Formula & Case & Functional & Remark & 0 K thermochemical threshold energy [eV] \\
\hline
the gas-phase dissociative ionization e⁻ + WO(OMe) → WO⁺ + OCH3 + 2 e⁻ & - & r2SCAN-D4//ωB97X-D3(BJ) & not checked against measurements & 12.30 \\
gas-phase dissociative electron attachment e⁻ + CF2=C=CF2 → C3F3⁻ + F & parent molecule: tetrafluoroallene & CCSD(T)//ωB97X-D3(BJ) & not checked against measurements & 2.93 \\
dissociative electron capture by gaseous SiOCl2 to give SiOCl + Cl⁻ & - & B2GP-PLYP-D3(BJ)//ωB97X-D3(BJ) & not checked against measurements & 0.74 \\
the gas-phase dissociative ionization e⁻ + SiH2(NMe2)2 → SiH2(NMe2)⁺ + NMe2 + 2 e⁻ & - & PBE0-D3(BJ)//ωB97X-D3(BJ) & not checked against measurements & 10.12 \\
the gas-phase ion-pair formation e⁻ + FeCp(NH2) → FeCp⁺ + NH2⁻ + e⁻ & - & B2GP-PLYP-D3(BJ)//ωB97X-D3(BJ) & not checked against measurements & 9.62 \\
gas-phase dissociative electron attachment e⁻ + ZnH(OSiMe3) → Zn(OSiMe3)⁻ + H & - & B2GP-PLYP-D3(BJ)//ωB97X-D3(BJ) & not checked against measurements & 1.50 \\
Si(NH2)2⁺ formation from gas-phase SiH(NH2)2 (e⁻ + SiH(NH2)2 → Si(NH2)2⁺ + H + 2e⁻) & - & PBE0-D3(BJ)//ωB97X-D3(BJ) & not checked against measurements & 9.86 \\
reaction LaCl3(AsH3)(g) + e⁻ → LaCl3⁻(g) + AsH3(g) & - & ωB97M-V//ωB97X-D3(BJ) & not checked against measurements & -0.80 \\